r2SCAN meta-GGA gives an O atom (bonded to 1 In, 2 Ga and 1 Zn; 2.74 Å from the defect) at interstitial H (charge +1; as a hydroxyl; nearest metals Ga at 2.5 Å, Ga at 2.5 Å, In at 2.7 Å, In at 2.7 Å and In at 3.0 Å) in a-InGaZnO4 model prepared by cooling at 3 K/ps (remark: such values missed their lab check; a learned potential made the glass) a quadrupole coupling C_Q of ¹⁷O of 1.55 MHz and a field-gradient asymmetry η of 0.73.